DFT results

Compound & Space group & Case & Method & Remark & Result \\
\hline
Fe2RhPd & P4/mmm & In substituting for Pd, 1 in 8 & r²SCAN & - & density of states within about 0.4 eV of the Fermi energy 0.577 states/eV per atom; net spin magnetization integrated over the cell 0.000 Bohr magnetons; largest atomic spin magnetic moment 3.157 Bohr magnetons \\
La$_{3}$InO$_{3}$ & C2/m & - & vdW-DF & doubtful & density of states within about 0.4 eV of the Fermi energy 0.305 states/eV per atom \\
Nb$_{3}$Ge$_{2}$ & P4/mbm & neutral vacancy on the niobium sublattice (4-fold site), 30 atoms per supercell & r²SCAN & - & density of states within about 0.4 eV of the Fermi energy 0.466 states/eV per atom \\
Ru6NiAl7 & R-3 & Zn substituting for Al (next to 1 Ni and 7 Ru), 1 in 14 & HSE06 & - & density of states within about 0.4 eV of the Fermi energy 0.388 states/eV per atom \\